formula, symmetry, method, volume [Å3/atom]
wurtzite AlP, P63mc, PET-OMat-S (machine-learned potential), 20.9